DFT results

The recoil ejection of Si from the surface of clean Si0.5Ge0.5(100)-p(2×2) surface with buckled dimers (kick along the outward normal to the Si atom, which has 3 Si-Ge and 1 Si-Si bonds to the surface and lies 1.55 Å below the highest atom, 1.22 nm² cell at 0 K) was studied in HSE06 on r2SCAN geometries (remark: not checked against measurements), where its E_removal (neutral Si to infinite separation, unrelaxed) equals 7.60 eV.
Within PBEsol on r2SCAN geometries, the recoil ejection of H from the surface of Si(110)–H (one H per top Si atom) modified by 3.2 nm⁻² of added H (H recoil perpendicular to and away from the surface, outermost site, 1 H–Si surface bond, cell area 1.25 nm², 0 K) (remark: the same calculation in r2SCAN missed its lab check on differences between elements' cohesive energies) is found to have an E_removal (neutral H to infinite separation, unrelaxed) of 3.84 eV.
Within r²SCAN, the recoil ejection of HfCl4 from the surface of initially bare amorphous HfO2, then with 7.5 HCl per nm² added (outward normal recoil on the HfCl4 moiety as a whole, bridging ligands shared with neighbours included, surface coordination 2 Hf-Cl/2 Cl-Hf, Hf 2.09 Å down from the highest atom, 1.19 nm² surface cell, 0 K) (remark: not checked against measurements; a learned potential made the glass) is found to have an energy cost of removing a neutral HfCl4 group with both fragment and surface held rigid of 4.60 eV.
The recoil ejection of Mo from the surface of N/Mo(100) at a coverage of 7.6 atoms/nm² (0 K, 0.79 nm² cell, Mo kicked outward along the normal, 9 Mo-Mo and 4 Mo-N bonds to the surface, 0.35 Å below the topmost atom) was studied in PBEsol on r2SCAN geometries (remark: the same calculation in r2SCAN missed its lab check on differences between elements' cohesive energies), where its E_removal (neutral Mo to infinite separation, unrelaxed) equals 9.23 eV.
Within RPBE on r2SCAN geometries, the recoil ejection of F from the surface of rearranged form of fluorinated wurtzite ZnO(10-10), with F (kick along the outward normal to the F atom, which has 3 F-Zn bonds to the surface and lies 1.93 Å below the highest atom, 1.34 nm² cell at 0 K) (remark: not checked against measurements) is found to have an E_removal (neutral F to infinite separation, unrelaxed) of 5.52 eV.
Within PBEsol on r2SCAN geometries, the recoil ejection of Cu from the surface of H/Cu(111) at a coverage of 6.1 atoms/nm² (0 K, 0.66 nm² cell, Cu kicked outward along the normal, 9 Cu-Cu and 2 Cu-H bonds to the surface, 0.94 Å below the topmost atom) (remark: the same calculation in r2SCAN missed its lab check on differences between elements' cohesive energies) is found to have an E_removal (neutral Cu to infinite separation, unrelaxed) of 5.33 eV.
The recoil ejection of Cl from the surface of Cl-terminated Ge(100)-(2×1) (one Cl per dimer atom) (25° off-normal (outward) kick at a random open azimuth on the outermost Cl atom, surface bond count 1 (Cl-Ge), 1.28 nm² surface cell at 0 K) was studied in HSE06 on r2SCAN geometries (remark: the same calculation in r2SCAN missed its lab check on differences between elements' cohesive energies), where its E_removal (neutral Cl to infinite separation, unrelaxed) equals 3.50 eV.
Within HSE06 on r2SCAN geometries, the recoil ejection of N from the surface of (0001)-oriented beta-Si3N4 with 6.0 NH2 plus 6.0 NH per nm² of surface (PKA: N with 3 N–Si bonds to the surface, depth from topmost atom: 2.10 Å, direction: outward normal, cell: 1.50 nm², temperature: 0 K) (remark: not checked against measurements) is found to have an E_removal (neutral N to infinite separation, unrelaxed) of 11.62 eV.
Within r²SCAN, the recoil ejection of Br from the surface of Br/Al(111) at a coverage of 1.2 atoms/nm² (Br recoil perpendicular to and away from the surface, outermost site, 1 Br–Al surface bond, cell area 0.83 nm², 0 K) (remark: this method missed its lab check on differences between elements' cohesive energies) is found to have an E_removal (neutral Br to infinite separation, unrelaxed) of 3.07 eV.
The recoil ejection of SiCl from the surface of α-cristobalite SiO2(101) surface with 4.9 Cl atoms per nm² (COM kick to SiCl along the outward normal, 3 Si-O bonds to slab, group's Si at depth 1.88 Å from topmost atom, A_cell = 1.63 nm², T = 0 K) was studied in r2SCAN+rVV10 on r2SCAN geometries (remark: not checked against measurements), where its energy cost of removing a neutral SiCl group with both fragment and surface held rigid equals 16.02 eV.
The recoil ejection of F from the surface of α-Al2O3(0001) fluorinated with 15.3 bridging F per nm² (highest-lying F (2 F-Al bonds to the surface) kicked 25° from the outward normal at a random open azimuth, 1.37 nm² in-plane cell, 0 K) was studied in PBEsol on r2SCAN geometries (remark: not checked against measurements), where its E_removal (neutral F to infinite separation, unrelaxed) equals 7.97 eV.
Within r²SCAN, the recoil ejection of F from the surface of fluorinated anatase TiO2(001), with 4.7 terminal F per nm² (F recoil perpendicular to and away from the surface, outermost site, 1 F–Ti surface bond, cell area 1.28 nm², 0 K) (remark: not checked against measurements) is found to have an E_removal (neutral F to infinite separation, unrelaxed) of 5.79 eV.
The recoil ejection of MgF4 from the surface of initially bare MgO(100), then modified (O replaced by 2 F: 8.5 per nm²) (kick along the outward normal to the group MgF4 as a whole with ligands that it shared with its neighbours, which has 1 Mg-O and 6 F-Mg bonds to the surface and whose Mg is outermost, 1.41 nm² cell at 0 K) was studied in PBEsol on r2SCAN geometries (remark: not checked against measurements; may be of another electronic state than r2SCAN's), where its energy cost of removing a neutral MgF4 group with both fragment and surface held rigid equals 17.32 eV.
The recoil ejection of F from the surface of initially bare diamond(100), with symmetric dimers (2×1), then modified (added F: 15.8 per nm²) (F recoil perpendicular to and away from the surface, outermost site, 1 F–C surface bond, cell area 1.01 nm², 0 K) was studied in HSE06 on r2SCAN geometries (remark: the same calculation in r2SCAN missed its lab check on differences between elements' cohesive energies), where its E_removal (neutral F to infinite separation, unrelaxed) equals 4.71 eV.